polar orthorhombic (Pca21) ZrO2 with Mn on 9.38% of the cation sites and compensating vacancies on 4.69% of the O sites, stress-free, one quasi-random Zr29Mn3O61 cell, uniform polarization reversal through the tetragonal structure; r2SCAN meta-GGA (remark: not checked against measurements; a more distorted form of the stress-free polar phase is lower; probably an upper bound; an electronic state is unsure; the tetragonal structure is no minimum here, so the path may pass by others); energy barrier to polarisation reversal, ΔE_b 16.1 meV per formula unit
polar orthorhombic (Pca21) Hf0.5Zr0.5O2 with Y on 6.25% of the cation sites and compensating vacancies on 1.56% of the O sites, (001) film, +2% biaxial strain, Hf15Zr15Y2O63 SQS cell, homogeneous polarization switching with polar and spacer layers interchanged; DFT (PBEsol) (remark: not checked against measurements; probably an upper bound); energy barrier to polarisation reversal, ΔE_b 13.6 meV per formula unit
wurtzite-structure GaN containing 8.33 at.% magnesium and 4.17 at.% niobium relative to total cations, zero stress, single Ga42Mg4Nb2N48 SQS, homogeneous polarization switching via the nonpolar h-BN-like phase; r2SCAN meta-GGA (remark: not checked against measurements); energy barrier to polarisation reversal, ΔE_b 396.3 meV per formula unit; ΔE between final and initial polarization states, E_final − E_initial, with dopants kept on their original sites 3.6 meV per formula unit; spontaneous polarisation along c, taken as half the switched charge 130.1 μC cm⁻²
polar orthorhombic (Pca21) ZrO2 with Y on 12.5% of the cation sites, Ti on 6.25% of the cation sites and compensating vacancies on 3.12% of the O sites, stress-free, one quasi-random Zr26Y4Ti2O62 cell, uniform polarization reversal with oxygen crossing the cation planes, through Pbcm; DFT (PBEsol) (remark: not checked against measurements; the polar phase is strongly distorted); energy barrier to polarisation reversal, ΔE_b 130.9 meV per formula unit; ΔE between final and initial polarization states, E_final − E_initial, with dopants kept on their original sites 35.3 meV per formula unit; spontaneous polarisation along c, taken as half the switched charge 70.3 μC cm⁻²
polar orthorhombic (Pca21) ZrO2 with Cr on 12.5% of the cation sites and compensating vacancies on 3.12% of the O sites, zero stress, one Zr28Cr4O62 SQS supercell, coherent switching, oxygen moving across the cation planes, Pbcm pathway; DFT-LDA (remark: not checked against measurements; includes an atom's hop to another site); energy barrier to polarisation reversal, ΔE_b 149.0 meV per formula unit; ΔE between final and initial polarization states, E_final − E_initial, with dopants kept on their original sites 21.9 meV per formula unit; spontaneous polarisation along c, taken as half the switched charge 75.7 μC cm⁻²
wurtzite AlN with 16.7% In on the cation sublattice, film orientation (0001), biaxial strain -1%, one Al40In8N48 SQS, switching path: uniform, via layered hexagonal; DFT-LDA (remark: not checked against measurements); energy barrier to polarisation reversal, ΔE_b 569.4 meV per formula unit; ΔE between final and initial polarization states, E_final − E_initial, with dopants kept on their original sites 0.3 meV per formula unit; spontaneous polarisation along c, taken as half the switched charge 137.0 μC cm⁻²
Y,F-codoped polar orthorhombic HfO2 (Pca2₁) with Y on 3.12% of cation sites and F on 1.56% of anion sites, stress-free, single Hf31YO63F special quasirandom structure, lowest-barrier path found without constraints for polarization reversal in 32 formula units; DFT-LDA (remark: not checked against measurements); energy barrier to polarisation reversal, ΔE_b 57.2 meV per formula unit
Gd,Ti-codoped polar orthorhombic (Pca2_1) Hf0.5Zr0.5O2 with Gd on 6.25% and Ti on 3.12% of the cation sites and compensating vacancies on 1.56% of the O sites, unstressed, a single quasi-random Zr15Hf14Gd2TiO63 supercell, uniform P reversal in which polar and spacer layers trade places; HSE06 on r2SCAN+rVV10 geometries (remark: not checked against measurements); energy barrier to polarisation reversal, ΔE_b 32.4 meV per formula unit
polar orthorhombic (Pca21) HfO2 with Ca on 3.12% of the cation sites and compensating vacancies on 1.56% of the O sites, stress-free, single Hf31CaO63 special quasirandom structure, lowest-barrier path found without constraints for polarization reversal in 32 formula units; r2SCAN meta-GGA (remark: not checked against measurements); energy barrier to polarisation reversal, ΔE_b 60.3 meV per formula unit
wurtzite AlN with 16.7% Gd on the cation sublattice, film orientation (0001), biaxial strain 0%, one Al40Gd8N48 SQS, switching path: uniform, via layered hexagonal; r2SCAN meta-GGA (remark: not checked against measurements); energy barrier to polarisation reversal, ΔE_b 430.0 meV per formula unit; ΔE between final and initial polarization states, E_final − E_initial, with dopants kept on their original sites 7.0 meV per formula unit
Al,Si-codoped polar orthorhombic (Pca2_1) HfO2 with Al on 6.25% and Si on 3.12% of the cation sites and compensating vacancies on 1.56% of the O sites, zero stress, one Hf29Al2SiO63 SQS supercell, coherent switching, oxygen moving across the cation planes, Pbcm pathway; DFT-LDA (remark: not checked against measurements); energy barrier to polarisation reversal, ΔE_b 178.2 meV per formula unit; ΔE between final and initial polarization states, E_final − E_initial, with dopants kept on their original sites 23.8 meV per formula unit; spontaneous polarisation along c, taken as half the switched charge 78.8 μC cm⁻²
polar orthorhombic (Pca21) ZrO2 with Mn on 6.25% of the cation sites and compensating vacancies on 3.12% of the O sites, unstressed, a single quasi-random Zr30Mn2O62 supercell, uniform P reversal in which polar and spacer layers trade places; DFT (PBEsol) (remark: not checked against measurements); energy barrier to polarisation reversal, ΔE_b 47.7 meV per formula unit; ΔE between final and initial polarization states, E_final − E_initial, with dopants kept on their original sites 39.5 meV per formula unit; spontaneous polarisation along c, taken as half the switched charge 47.9 μC cm⁻²
polar orthorhombic (Pca21) ZrO2 with Sr on 3.12% of the cation sites and compensating vacancies on 1.56% of the O sites, (001) film, -2% biaxial strain, Zr31SrO63 SQS cell, homogeneous polarization switching with polar and spacer layers interchanged; r2SCAN+rVV10 (remark: not checked against measurements); energy barrier to polarisation reversal, ΔE_b 52.7 meV per formula unit; ΔE between final and initial polarization states, E_final − E_initial, with dopants kept on their original sites 28.2 meV per formula unit; spontaneous polarisation along c, taken as half the switched charge 55.2 μC cm⁻²
HfO2 in space group Pca2₁ (No. 29), (011)-oriented film under -1% epitaxial (biaxial) strain, coherent polarization switching through the tetragonal phase; r2SCAN meta-GGA (remark: not checked against measurements); energy barrier to polarisation reversal, ΔE_b 84.3 meV per formula unit; spontaneous polarisation along c, taken as half the switched charge 54.5 μC cm⁻²
polar orthorhombic ZrO2 (space group 29) with a cation-site Ti fraction of 6.25%, (001) layer, -1% biaxial strain, one quasi-random Zr30Ti2O64 structure, lowest polarization-inversion path found with no constraint on the path, 32 formula units; DFT-LDA (remark: not checked against measurements; the path passes a structure below both polar states); energy barrier to polarisation reversal, ΔE_b 29.7 meV per formula unit
wurtzite Al0.75Sc0.25N with 8.33% Gd on the cation sublattice, stress-free, single Al32Sc12Gd4N48 special quasirandom structure, lowest-barrier path found without constraints for polarization reversal in 48 formula units; r2SCAN+rVV10 (remark: not checked against measurements); energy barrier to polarisation reversal, ΔE_b 65.5 meV per formula unit
Pca2₁ HfO2 with 12.5% Al on cation sites and compensating vacancies on 3.12% of O sites, dopants filling adjacent cation planes perpendicular to the b axis in turn, stress-free Hf28Al4O62 supercell, uniform ferroelectric switching through the tetragonal phase; r2SCAN+rVV10 (remark: not checked against measurements; the tetragonal structure is distorted); energy barrier to polarisation reversal, ΔE_b 77.3 meV per formula unit; ΔE between final and initial polarization states, E_final − E_initial, with dopants kept on their original sites 52.9 meV per formula unit; spontaneous polarisation along c, taken as half the switched charge 42.1 μC cm⁻²
Hf0.75Zr0.25O2 in space group Pca2₁ (No. 29), zero external stress, single Hf24Zr8O64 SQS cell, concerted ferroelectric switching via tetragonal geometry; DFT (PBEsol) (remark: not checked against measurements); energy barrier to polarisation reversal, ΔE_b 69.1 meV per formula unit; spontaneous polarisation along c, taken as half the switched charge 54.4 μC cm⁻²
polar orthorhombic ZrO2 (space group 29) with a cation-site Sn fraction of 18.8%, zero stress, one Zr26Sn6O64 SQS supercell, coherent switching, oxygen moving across the cation planes, Pbcm pathway; DFT-LDA (remark: not checked against measurements); energy barrier to polarisation reversal, ΔE_b 127.1 meV per formula unit; ΔE between final and initial polarization states, E_final − E_initial, with dopants kept on their original sites 1.3 meV per formula unit; spontaneous polarisation along c, taken as half the switched charge 71.4 μC cm⁻²
polar orthorhombic (Pca21) ZrO2 with Sc on 12.5% of the cation sites and compensating vacancies on 3.12% of the O sites, zero stress, one Zr28Sc4O62 SQS supercell, coherent switching, oxygen moving across the cation planes, Pbcm pathway; r2SCAN meta-GGA (remark: not checked against measurements; the polar phase is strongly distorted); energy barrier to polarisation reversal, ΔE_b 173.3 meV per formula unit; ΔE between final and initial polarization states, E_final − E_initial, with dopants kept on their original sites 12.5 meV per formula unit; spontaneous polarisation along c, taken as half the switched charge 75.3 μC cm⁻²
polar orthorhombic (Pca21) ZrO2 with Y on 6.25% of the cation sites and compensating vacancies on 1.56% of the O sites, biaxially strained (-1%) (111) film, single Zr30Y2O63 SQS, coherent polarization reversal, O-crossing path through Pbcm (cation planes traversed); HSE06 on r2SCAN+rVV10 geometries (remark: not checked against measurements); energy barrier to polarisation reversal, ΔE_b 159.2 meV per formula unit
wurtzite-structure Al0.67Sc0.33N containing 4.17 at.% calcium and 4.17 at.% silicon relative to total cations, stress-free, single Al28Sc16Si2Ca2N48 special quasirandom structure, lowest-barrier path found without constraints for polarization reversal in 48 formula units; r2SCAN+rVV10 (remark: not checked against measurements); energy barrier to polarisation reversal, ΔE_b 58.2 meV per formula unit
wurtzite AlN with 25% Nd on the cation sublattice, zero stress, single Al36Nd12N48 SQS, homogeneous polarization switching via the nonpolar h-BN-like phase; r2SCAN meta-GGA (remark: not checked against measurements); energy barrier to polarisation reversal, ΔE_b 323.6 meV per formula unit; ΔE between final and initial polarization states, E_final − E_initial, with dopants kept on their original sites 15.6 meV per formula unit; spontaneous polarisation along c, taken as half the switched charge 114.7 μC cm⁻²
wurtzite AlN with 8.33% Gd on the cation sublattice, (0001) layer, +3% biaxial strain, one quasi-random Al44Gd4N48 structure, lowest polarization-inversion path found with no constraint on the path, 48 formula units; HSE06 on r2SCAN+rVV10 geometries (remark: not checked against measurements); energy barrier to polarisation reversal, ΔE_b 59.4 meV per formula unit